Computed values

| formula | symmetry | case | method | remark | result |
|---|---|---|---|---|---|
| Pd3 Se1 | Cmcm | - | HSE | doubtful: it includes the strain energy of another functional's geometry | formation energy -0.35 eV per atom |
| Ge1 Ru3 Si1 W1 | I4/mmm | - | PET-OMat-S (machine-learned potential) | - | volume 13.8 Å³ per atom |
| Mn1 Ni6 Pt5 (010) surface | Cmmm | t_film = 5.6 Å | r²SCAN | doubtful | surface energy 2.15 J/m² |
| Fe2 Ge7 Y3 | P2/m | neutral Fe vacancy (V_Fe), 24-atom host supercell | HISS | - | density of states within about 0.4 eV of the Fermi level 0.375 states/eV per atom |
| Au1 Cu1 Rb2 Te2 (010) surface | C2/m | t_film = 8.1 Å | HISS+SOC | - | ionization energy 3.76 eV |
| NbRu3Ge2 | P4/mmm | (110) surface, 6.3 Å film | r²SCAN | - | work function 4.54 eV |
| WCoPt2 | I4/mmm | (100) surface, 7.5 Å film | r²SCAN | - | surface energy 2.43 J/m² |
| InGa4N5 | Imm2 | - | HSE | - | lattice constant a 3.239 Å; lattice constant b 16.28 Å; lattice constant c 4.591 Å |
| Cd2 S5 Te3 Zn6 | P3m1 | neutral antisite S on the Te sublattice (S_Te) (site 1 of 3), 48-atom host supercell | HSE | - | calculated widest gap near the Fermi level 0.541 eV; calculated gap between filled and empty levels 0.541 eV |
| Ca1 Cu4 In1 | F-43m | Zr atom occupying a Ca lattice site (Zr_Ca), sublattice concentration 1/4 | rVV10 | - | density of states within about 0.4 eV of the Fermi level 0.353 states/eV per atom |
| In3 Ni1 Rh2 (10-10) surface | P-3m1 | t_film = 3.9 Å | WC | doubtful | density of states within about 0.2 eV of the Fermi level 0.443 states/eV per atom |
| Nb5Mn | P4/mmm | - | TM | - | density of states within about 0.2 eV of the Fermi level 0.969 states/eV per atom |
| Al2 Co3 Ti2 (11-20) surface | R3m | t_film = 4.1 Å | GGA-PBEsol | - | magnetic moment 0.27 μB per atom |
| In1 Sc1 Se3 Zn1 (010) surface | P2₁/m | t_film = 7.8 Å | GGA-PBEsol | - | ionization energy 4.91 eV |
| Co1 P1 Te1 (010) surface | P2₁/c | t_film = 8.7 Å | LDA | doubtful: it includes the strain energy of another functional's geometry | surface energy 1.32 J/m² |
| Ir2CoZn | I-4m2 | - | LDA | - | density of states within about 0.2 eV of the Fermi level 0.871 states/eV per atom; mean Fermi velocity 3.035 10⁵ m/s |